Simulation summary

Q: What does HSE06+D3(BJ) give for a Ti-for-Sn substitution in hafnium tin sulfide HfSnS4 in C2/m (1 out of 6) (remark: doubtful: it includes the strain energy of another functional's geometry)?
A: The energy of substitution is -2.86 eV.

Task: estimate the r2SCAN result for a Sb-for-Sn substitution in TiNbZnSn intermetallic in Pmmm (1 out of 8).
Answer: energy of substitution 0.07 eV

Q: What does SevenNet-l3i5 (machine-learned potential) give for an Ag-for-Pd substitution (site 4 of 4) in Fe2Pd9Bi intermetallic in P4/mmm (1 out of 18)?
A: The energy of substitution is 0.29 eV.

Q: What does r2SCAN give for a Zn-for-Si substitution (site 4 of 5) in SiC in P3m1 (1 out of 20)?
A: The energy of substitution is 4.38 eV.

Task: estimate the PBEsol result for an Au-for-Al substitution (site 1 of 3) in orthorhombic MnAl6 (1 out of 24).
Answer: energy of substitution -0.20 eV

Q: What does HSE06 give for a Cr-for-Si substitution (site 2 of 2) in y-Y2Si2O7 (1 out of 8)?
A: The energy of substitution is 3.61 eV.

Q: What does PBEsol give for a S-for-Se substitution (next to 4 Mo) in sodium molybdenum selenide NaMo6Se8 in R-3 (1 out of 16)?
A: The energy of substitution is -0.39 eV.

Q: What does AM05 give for a Cd-for-Zr substitution in cobalt zirconium silicide Co2ZrSi2 in I4/mmm (1 out of 5) (remark: doubtful: it includes the strain energy of another functional's geometry)?
A: The energy of substitution is 3.68 eV.

Task: estimate the HSE06 result for a Cd-for-Ag substitution (site 3 of 3) in Ag2Cu intermetallic in C2/m (1 out of 24).
Answer: energy of substitution -0.32 eV

Task: estimate the SevenNet-l3i5 (machine-learned potential) result for a Fe-for-Mn substitution in ytterbium manganese antimonide YbMnSb2 in P4/nmm (1 out of 8).
Answer: energy of substitution 0.17 eV

Q: What does HSE06 give for a W-for-Mo substitution (site 1 of 4) in NbMo7 intermetallic in P4/mmm (1 out of 28)?
A: The energy of substitution is -0.05 eV.

Task: estimate the r2SCAN result for Pb substituting for Bi in Au2SnBi in P-6m2 (1 in 8).
Answer: energy of substitution -0.19 eV